Task: estimate the PBEsol result for Ag4Cu3Al (Pmm2) (+3% biaxial strain in the (100) plane).
Answer: atomic volume 15.0 Å3/atom

Task: estimate the PBEsol result for monoclinic Ti3W3C5 (Cm) (+1.6% biaxial strain parallel to (001)).
Answer: lattice parameter a 5.340 Å, b lattice parameter 9.234 Å, cell parameter along the c axis 5.246 Å, ρ 10.31 g cm⁻³, mean NN distance 2.068 Å and shortest C–X distance (X in the first shell) 2.023 Å

Task: estimate the vdW-DF-C09 result for WMo2ReS8 (P-6m2).
Answer: average DOS within approximately ±0.4 eV of the Fermi level 0.252 states/eV per atom

Task: estimate the PBEsol result for orthorhombic AgSi4 (Fmmm).
Answer: formation energy 0.29 eV/atom

Measurements on unstrained ZnS (2H, P63mc) find a band gap of 3.91 eV (2 K, gap at Gamma).
Q: What does LDA give for hexagonal zinc sulphide (-2% [11-20] uniaxial strain)?
A: The theoretical bandgap energy is 1.96 eV.

Q: What does PET-OMat-S (machine-learned potential) give for hexagonal ScRuP (P-62m)?
A: The formation energy is -1.18 eV/atom.

Task: estimate the PBE result for α-quartz SiO2 (P3221).
Answer: structural energy difference relative to the Fddd form -7.55 meV/atom

Task: estimate the PBE result for rhombohedral In2NP (R3m).
Answer: average DOS within approximately ±0.2 eV of the Fermi level 0.127 states/eV per atom